First-principles data

Crystal	Symmetry	Case	Functional	Remark	Result
Hf2TiCoV4Ge4	Amm2	-	r2SCAN+rVV10	doubtful: the cell and its end members may not have kept one structure	energy of mixing ΔE_mix (reference states: HfTiV2Ge2 and HfCoV2Ge2, both in space group I4mm) 22.21 meV/atom
IrInO4	I41md	-	PBEsol	without LO-TO splitting	ω_max(Γ) 740 cm-1
tetragonal AlWMo2	P4/mmm	-	r2SCAN	-	computed energy gap 0.00 eV
orthorhombic AlGa2InSb4	Amm2	-	PET-OMat-S (machine-learned potential)	-	longitudinal sound velocity vl (polycrystalline) 3.867 km/s; speed of sound (shear waves, polycrystal) 2.193 km/s; elastic Debye temperature θD 229.4 K
Sr2CoIrIn4	Amm2	-	PBEsol	-	atomic volume 23.0 A^3/atom
orthorhombic AlGa5As6	C222	-	r2SCAN	-	lowest optical phonon frequency at Γ (imaginary shown as negative) 79.52 cm-1; κl,avg (300 K) 31.16 W/(m·K); mean phonon thermal conductivity κph at 300 K, excluding phonon-isotope scattering 31.68 W/(m·K)
rhombohedral vanadium(III) oxide	-	under biaxial strain of +1% in the (11-20) plane	r2SCAN	doubtful	strain energy Es 1.077 meV/atom; average of the two in-plane principal stresses (tension taken as positive) 2.181 GPa
cubic strontium hexafluorogermanate	Fm-3m	under biaxial strain of +2.4% in the (111) plane	PBEsol	-	atomic volume 18.7 A^3/atom
KSnP	P3m1	-	WC	-	average electron effective mass 0.13 m_e
tetragonal SnRh2Y	I4/mmm	-	HISS	-	stiffness matrix element C13 120.0 GPa; stiffness matrix element C33 235.2 GPa; stiffness matrix element C44 77.55 GPa; Poisson's ratio from the Hill-averaged bulk and shear moduli 0.296; longitudinal sound velocity vl (polycrystalline) 5.154 km/s; speed of sound (shear waves, polycrystal) 2.776 km/s
rhombohedral AgRb4H5	R-3m	-	HSE06	-	enthalpy of formation 0.04 eV atom⁻¹
C15 Co2Nb	-	(001)-plane biaxial strain: +3%, cell clamped out of plane	OFR2	-	electronic density of states near the Fermi level (within about 0.2 eV) 1.675 states/eV per atom; strain energy Es 34.66 meV/atom; average of the two in-plane principal stresses (tension taken as positive) 15.02 GPa
monoclinic Cd2KCsSPo2	Cm	-	PBEsol	-	enthalpy of formation -0.70 eV atom⁻¹
monoclinic ordered Hf0.5Ti0.5Se2	P2/m	-	r2SCAN+D3(BJ)+SOC	-	electronic density of states near the Fermi level (within about 0.2 eV) 0.126 states/eV per atom
rhombohedral Zr2CdN	R-3m	-	PBEsol	-	atomic volume 17.0 A^3/atom
cubic nickel germanide	P213	lattice parameters set to RhGe values	LDA (VWN)	doubtful: the average over energy may be far from the value at the Fermi level itself, and can even change the other way	electronic density of states near the Fermi level (within about 0.2 eV) 0.504 states/eV per atom